DFT results

Within r2SCAN on r2SCAN+rVV10 geometries, an isolated slab with 6 metal-atom layers built from bulk ferroelectric Pca21 Hf0.5Zr0.5O2 in the (010) orientation (spontaneous polarization along c, Hf and Zr on alternating atomic planes, 2:1 F-for-O exchange, 1 O replaced per 27 Å² of each surface) (remark: not checked against measurements) is found to have a surface formation energy (mean of both faces, relative to the crystal and free HF and H2O at 0 K) of 0.35 J/m2, an energy with respect to the bulk monoclinic (P21/c) phase and isolated HF and H2O molecules at 0 K of 151.6 meV per cation, a parent bulk phase energy with the monoclinic (P21/c) bulk set to zero of 54.6 meV per cation, an energy of the exchange reaction between the bare film and HF, evolving H2O, per O replaced by 2 F (negative if exothermic) of -2.670 eV and a magnitude of the vacuum-level offset between the two faces of 0.01 eV. Within r2SCAN on r2SCAN+rVV10 geometries, an m-ZrO2 (-101) slab in vacuum (P21/c, 8 cation layers) (O-to-N exchange at 3:2, 1× per face per 35 Å² cell) (remark: not checked against measurements) is found to have a surface formation energy (mean of both faces, relative to the crystal and free NH3 and H2O at 0 K) of 3.49 J/m2, an energy with respect to the bulk monoclinic (P21/c) phase and isolated NH3 and H2O molecules at 0 K of 963.0 meV per cation, a total energy change from the clean film per replacement of 3 O by 2 N, with NH3 uptake and H2O release (exothermic if negative) of 4.468 eV and a magnitude of the vacuum-level offset between the two faces of 0.00 eV. a free-standing (100) film of 8 cation layers cut from tetragonal (P42/nmc) HfO2 (indexed on a 3.6 × 3.6 × 5.2 Å cell, with 3 HCl taken up on each face per 37 Å² cell) was studied in r2SCAN on r2SCAN+rVV10 geometries (remark: not checked against measurements), where its surface formation energy (mean of both faces, relative to the crystal and free HCl at 0 K) equals -0.30 J/m2, its ΔE vs. bulk m-phase (P21/c) and free HCl at 0 K equals 62.4 meV per cation and its parent bulk phase energy with the monoclinic (P21/c) bulk set to zero equals 147.5 meV per cation.